Calculated properties

compound	space group	case	method	remark	result
Nb11W	Immm	at 5 GPa	r2SCAN+SOC	-	D(E) averaged from about 0.4 eV below to about 0.4 eV above EF 1.246 states/eV per atom
Ru6Nb2Ta3Ti	P4mm, no. 99	-	HISS	-	D(E) averaged from about 0.4 eV below to about 0.4 eV above EF 0.375 states/eV per atom
Ba4La4Sb3As	Amm2	-	DFT-HSE06	-	D(E) averaged from about 0.4 eV below to about 0.4 eV above EF 0.813 states/eV per atom
W2Au10Zn3Pd	Amm2	-0.5% biaxial strain in the (001) plane	BEEF-vdW	-	D(E) averaged from about 0.4 eV below to about 0.4 eV above EF 0.493 states/eV per atom
VSn3Se3Te5	P3m1, no. 156	with the lattice vectors of Mo3VSe3Te5	rev-vdW-DF2	-	D(E) averaged from about 0.4 eV below to about 0.4 eV above EF 0.678 states/eV per atom; spin polarization P close to the Fermi level -3.39 %; maximum site-projected spin moment 0.563 μB
MoV11	Immm, no. 71	-0.75% uniaxial strain parallel to [010]	DFT-PBEsol	-	D(E) averaged from about 0.4 eV below to about 0.4 eV above EF 1.500 states/eV per atom; strain energy per atom 0.474 meV per atom; tension-positive uniaxial stress -1.593 GPa
W3CrTa4N4	I4mm, no. 107	+3% (001) biaxial strain	DFT (LDA)	-	D(E) averaged from about 0.4 eV below to about 0.4 eV above EF 0.347 states/eV per atom
Sn2NiCo6Si2	P3m1, no. 156	-	DFT-PBEsol	-	D(E) averaged from about 0.4 eV below to about 0.4 eV above EF 1.012 states/eV per atom; spin polarization P close to the Fermi level -21.18 %; maximum site-projected spin moment 0.954 μB
NiCr4InSe8	F-43m, no. 216	+1.5% uniaxial strain parallel to [001]	DFT-r2SCAN	doubtful: the run may have ended in a false, metastable or unconverged electronic or spin state	D(E) averaged from about 0.4 eV below to about 0.4 eV above EF 0.277 states/eV per atom; strain energy per atom -1.190 meV per atom
Mo3Ti5C2N2	C2, no. 5	-	DFT-r2SCAN	-	D(E) averaged from about 0.4 eV below to about 0.4 eV above EF 0.594 states/eV per atom
Ni2CdMn	I4/mmm, no. 139	with the lattice vectors of MnCdAl2	DFT-HSE06	-	D(E) averaged from about 0.4 eV below to about 0.4 eV above EF 0.301 states/eV per atom; maximum site-projected spin moment 4.474 μB
MoReTaZrS8	Pmm2, no. 25	-	rVV10	-	D(E) averaged from about 0.4 eV below to about 0.4 eV above EF 0.410 states/eV per atom
GaY3Se2	C2/m, no. 12	-	DFT-PBEsol	doubtful: it relaxed to a cell whose proportions differ from the given one's by over 8%	D(E) averaged from about 0.4 eV below to about 0.4 eV above EF 0.408 states/eV per atom; energy per atom referenced to the Immm atomic arrangement 29.00 meV per atom
Nb3V3Ge2Si	P-62m, no. 189	spin-paired calculation	OFR2	-	D(E) averaged from about 0.4 eV below to about 0.4 eV above EF 1.023 states/eV per atom
AlGa2NAs2	P3m1, no. 156	-	DFT (LDA)	-	D(E) averaged from about 0.4 eV below to about 0.4 eV above EF 0.095 states/eV per atom
ZnIr2Fe	R-3m, no. 166	↑↑↓↓ spin order	DFT-HSE06	doubtful	D(E) averaged from about 0.4 eV below to about 0.4 eV above EF 0.381 states/eV per atom; energy difference E − E(ferromagnetic start) 104.6 meV per Fe atom
r-Al2Ti	-	-0.75% (001) biaxial strain	DFT-r2SCAN	-	D(E) averaged from about 0.4 eV below to about 0.4 eV above EF 0.417 states/eV per atom; strain energy per atom 1.615 meV per atom; average in-plane stress (σxx + σyy)/2 (tensile > 0) -1.965 GPa
AlPt12Fe3	P4/mmm, no. 123	(001) plane strained biaxially by +2.25%, remaining dimensions unchanged	DFT-r2SCAN	-	D(E) averaged from about 0.4 eV below to about 0.4 eV above EF 0.693 states/eV per atom; spin polarization P close to the Fermi level -2.75 %; maximum site-projected spin moment 3.592 μB
HfZrW4Mo2C6	Pm	-	DFT-r2SCAN	-	D(E) averaged from about 0.4 eV below to about 0.4 eV above EF 0.398 states/eV per atom
Y3PS2	C2/m, no. 12	Immm-type ordering	DFT-PBEsol	-	D(E) averaged from about 0.4 eV below to about 0.4 eV above EF 0.359 states/eV per atom
TiRuSi	Pnma	-2% uniaxial strain along [010]	DFT-r2SCAN	doubtful: the average over energy may be far from the value at the Fermi level itself, and can even change the other way	D(E) averaged from about 0.4 eV below to about 0.4 eV above EF 0.491 states/eV per atom
IrCo3Ni	Imm2	-1% biaxial strain in the (010) plane	SOGGA	-	D(E) averaged from about 0.4 eV below to about 0.4 eV above EF 1.307 states/eV per atom; maximum site-projected spin moment 1.628 μB
Ge4Si5C3	P3m1, no. 156	+1.6% (0001) biaxial strain	LAK	-	D(E) averaged from about 0.4 eV below to about 0.4 eV above EF 0.064 states/eV per atom
Zr8C4N	P-4m2, no. 115	-	SCAN	-	D(E) averaged from about 0.4 eV below to about 0.4 eV above EF 0.447 states/eV per atom